Calculated properties

Calculations on WPtCd (P4/nmm) (+3% biaxial strain in the (001) plane) with SG4 yield a mean atomic volume of 17 Å^3/atom. Calculations on SrMgCu2Cd2 (P-3m1) with r2SCAN (remark: without LO-TO splitting) yield a highest Γ-point phonon frequency of 214 1/cm. With r2SCAN, we obtain for AuCuAl (Ama2) a mean density of states in a window of roughly ±0.2 eV centred on E_F of 0.258 states/eV per atom, an intraband plasma frequency ω_p (isotropic average) of 7.419 eV and a directionally averaged resistivity–mean free path product of 9.914 10⁻¹⁶ Ω m². With HISS, we obtain for Al3Ga5Si4O20 (P1) a calculated band gap E_g of 6.9 eV. With DD-r2SCANH, we obtain for ScIn2AlN4 (C2/m) a calculated minimum direct band gap of 3.192 eV. Calculations on Nb2Mn (I4/mcm) with r2SCAN+rVV10 yield a net magnetic moment μ of 0.5 Bohr magnetons per atom. Calculations on Sc2PBi (P63/mmc) (at 1 GPa) with LDA yield a calculated band gap E_g of 0.0 eV. With PET-OMat-S (machine-learned potential), we obtain for CaEu2Zn2Ga (I4mm) a bulk elastic modulus of 33 GPa.